MFM capacitor of tetragonal (P4mm) PbTiO3 (001) with its TiN(001) top and bottom electrodes shorted, 16 cation planes thick, ending in TiO2 below and PbO above, rock-salt TiN strained to fit the film, abrupt single-domain model, at the bottom electrode by spin-polarized r2SCAN+rVV10 on geometries relaxed without spin (remark: the same calculation in r2SCAN+rVV10 missed its lab check; the electrode is strained by up to 8.1%; sensitive to the k-mesh; carriers spilled into the film in r2SCAN+rVV10, so barriers and fields reflect a pinned band edge, not the interface; includes any change in the interface's bonding) => change in the electron barrier on polarization switching (pointing away from the electrode minus toward it) 0.23 eV
one Mg atom on free-standing monolayer InSe with one Se vacancy in the upper face, where it lands from below by r2SCAN+rVV10 (remark: this method missed its lab check) => height above the sheet's mid-plane -3.69 Å
reaction AlH3(N(CH3)3)* → AlH2(N(CH3)3)* + H* on Al-terminated θ-CuAl2(001) precovered with 8.2 Cl per nm², A = 1.46 nm² by harmonic transition-state theory on optB88-vdW//rev-vdW-DF2 (remark: the same calculation in rev-vdW-DF2 missed its lab check on clean surfaces' barriers; the saddle has no imaginary mode on a rigid slab; the surface itself rearranges; the layer rearranges into a higher form than its reference, and a lower one may exist; any barrier to entering the layer is left out; may be too fast, as any rise to the separated fragments isn't counted) => log10 of the reaction probability per collision from the gas (300 °C, if the layer doesn't block it) 0.0
gas-phase reaction between MoO2Br2 and CH3OH yielding the addition product MoO(CH3O)(OH)Br2 by r2SCAN-D4//ωB97X-D3(BJ) (remark: not checked against measurements) => activation enthalpy at 298 K (from separated reactants, singlet path) 46.9 kJ/mol
gaseous GeH(NH2), name: amidohydridogermanium by binary-encounter-Bethe (BEB) theory on Hartree-Fock orbitals with an ωB97M-V threshold (remark: not checked against measurements) => peak total electron-impact ionization cross section 6.77 Å², electron energy at the peak of the ionization cross section 62 eV
amorphous SiO2 surface model (OH coverage = 4.1 nm⁻²), band of the bend of OH bonded to Si (mixed with the motion of the slab's own bonds; Si-O stretch of OH bonded to Si; the 3rd highest in wavenumber of 4 such; one mode per cell) at the reacting site before the step O-H* + Hf(NEtMe)4 → O-Hf(NEtMe)3* + HNEtMe, simulation cell of 1.5 nm² by r2SCAN+rVV10 (remark: such values missed their lab check in r2SCAN+rVV10; one small patch, and a learned potential made the glass; less sure, as it couples to atoms that were held) => harmonic wavenumber 870 cm-1
an intermediate of the gas-phase ligand exchange GaF3 + BH3 → GaHF2 + BH2F, singlet, with both the old and the new bonds by ωB97X-D3(BJ) => Ga-F distance (bond that the reaction breaks) 1.93 Å, Ga-F Mayer bond order (bond that the reaction breaks) 0.49, B-H distance (bond that the reaction breaks) 1.39 Å, B-H Mayer bond order (bond that the reaction breaks) 0.47, Ga-H distance (bond that the reaction forms) 1.68 Å, Ga-H Mayer bond order (bond that the reaction forms) 0.49
β-Si3N4(0001) with 6.0 F and 6.0 NH per nm², band of the bend of NH bonded to two Si (mixed with the antisymmetric Si-N stretch of NH bonded to two Si; 9 modes per cell), simulation cell of 1.5 nm² by r2SCAN+rVV10 (remark: not checked against measurements) => infrared intensity (per cell, field normal to the surface) 180 km/mol